amorphous 4:2:3 indium-gallium-zinc oxide, O atom (neighbours Ga at 1.83 Å (which has 3 O), In at 2.11 Å (6 O), In at 2.14 Å (4 O); 2.7 Å from the defect) at an O vacancy with one H 3.5 Å away (charge 0; as H on metal; the missing O was bonded to 1 In, 1 Ga and 2 Zn; the metals nearest to the vacant site are In at 1.7 Å, In at 2.2 Å, In at 2.3 Å, Zn at 2.9 Å and Ga at 3.4 Å) by DFT (r2SCAN) (remark: not checked against measurements; a learned potential made the glass; this form is never the stable one in HSE06) -> oxygen-17 isotropic hyperfine coupling (HFC) -33.4 MHz, ¹⁷O HFC tensor principal value of least magnitude -26.1 MHz, principal ¹⁷O hyperfine coupling constant of intermediate magnitude -26.2 MHz, ¹⁷O hyperfine coupling Azz (largest-magnitude principal value) -48.0 MHz
InGaZnO4 quenched into the amorphous state at 270 K ps⁻¹, O atom (neighbours Zn at 1.97 Å (which has 4 O), In at 2.18 Å (6 O), In at 2.21 Å (5 O), In at 2.27 Å (4 O); 2.56 Å from the defect) at an O vacancy with one H 3.7 Å away (charge 0; as H on metal; the missing O was bonded to 2 In and 1 Ga; the metals nearest to the vacant site are In at 2.0 Å, Zn at 2.2 Å, Zn at 2.6 Å, Zn at 2.7 Å and Ga at 2.9 Å) by LAK on r2SCAN geometries (remark: not checked against measurements; a learned potential made the glass; it may ionize in a larger cell) -> oxygen-17 isotropic hyperfine coupling (HFC) -142 MHz, ¹⁷O HFC tensor principal value of least magnitude -128 MHz, principal ¹⁷O hyperfine coupling constant of intermediate magnitude -129 MHz, ¹⁷O hyperfine coupling Azz (largest-magnitude principal value) -169 MHz
amorphous In-Ga-Zn oxide (In:Ga:Zn = 1:2:1), O atom (neighbours Ga at 1.92 Å (which has 4 O), In at 2.23 Å (4 O), In at 2.23 Å (6 O); 3.18 Å from the defect) at an O vacancy with one H 3.8 Å away (charge 0; as H on metal; the missing O was bonded to 1 In and 2 Ga; the metals nearest to the vacant site are In at 1.5 Å, Ga at 1.8 Å, Zn at 2.3 Å, Ga at 2.8 Å and Zn at 3.7 Å) by LAK on r2SCAN geometries (remark: not checked against measurements; a learned potential made the glass; this form is never the stable one in HSE06) -> oxygen-17 isotropic hyperfine coupling (HFC) -40.1 MHz, ¹⁷O HFC tensor principal value of least magnitude -24.3 MHz, principal ¹⁷O hyperfine coupling constant of intermediate magnitude -24.9 MHz, ¹⁷O hyperfine coupling Azz (largest-magnitude principal value) -71.0 MHz